Simulation summary

Task: estimate the rev-vdW-DF2 result for the band of the O-H stretch of hydrogen-bonded OH bonded to Si (mixed with the O-H stretch of weakly hydrogen-bonded OH bonded to Hf and Si; one mode per cell) at the reacting site after the step O-HfCl3* + Me2NNH2 → O-HfCl2(NHNMe2)* + HCl (earlier: HfCl4 binds at O-H and loses Cl as HCl) on hydroxylated α-cristobalite SiO₂(101) (single silanols, 4.9 OH/nm²) (in-plane cell area of 1.6 nm²) (remark: not checked against measurements; the product may have lower forms).
Answer: infrared intensity (per cell, field normal to the surface) 180 km/mol